Computed values

Calculations on a Ga atom (bonded to 3 C, and to O of the surface) of intact adsorbed GaMe3 on clean (101)-oriented anatase-type TiO₂ surface (at a coverage of 0.86/nm²) with PBEsol ΔSCF on r²SCAN+rVV10 geometries (remark: its lab check passed, but had no case like this; its calibration, in a metal, may not carry over) yield a Ga 2p3/2 core-level binding energy (CLBE, from the surface's pre-adsorption vacuum level, aligned to one measured peak) of 1121.24 eV.
Calculations on a surface Ga atom (bonded to 3 N, and to O of the adsorbate; level with the adsorbate-free surface's top heavy atom; one of 2 alike) beside reacted HCOOH (split into CHO2 (on Ga) and H (on N)) on bare GaN(10-10) (coverage 1.01 per nm²) with HSE06 ΔSCF on r²SCAN+rVV10 geometries (remark: its lab check passed, but had no case like this; its calibration, in a metal, may not carry over; other products may be lower) yield a Ga 2p3/2 core-level binding energy (CLBE, from the surface's pre-adsorption vacuum level, aligned to one measured peak) of 1121.79 eV.
Calculations on a surface Ga atom (bonded to 3 O, and to 2 F of the adsorbate; 0.1 Å above the adsorbate-free surface's top heavy atom) beside reacted MoF6 (split into F4Mo (on Ga and O) and 2 × F (on Ga)) on bare (010) β-Ga₂O₃ (at a coverage of 0.73/nm²) with HSE06 ΔSCF on r²SCAN+rVV10 geometries (remark: its lab check passed, but had no case like this; the surface is metastable, as it has a lower form; its calibration, in a metal, may not carry over; other products may be lower) yield a Ga 2p3/2 core-level binding energy (CLBE, from the surface's pre-adsorption vacuum level, aligned to one measured peak) of 1124.25 eV.
Calculations on a surface Ga atom (bonded to 3 As, and to Cl of the adsorbate; 0.6 Å below the adsorbate-free surface's top heavy atom) beside intact adsorbed HfCl4 on clean In₀.₅Ga₀.₅As(110) surface (at a coverage of 0.69/nm²) with r²SCAN ΔSCF on r²SCAN+rVV10 geometries (remark: its lab check passed, but had no case like this; the alloy is an ordered stand-in; its calibration, in a metal, may not carry over) yield a Ga 2p3/2 core-level binding energy (CLBE, from the surface's pre-adsorption vacuum level, aligned to one measured peak) of 1121.84 eV.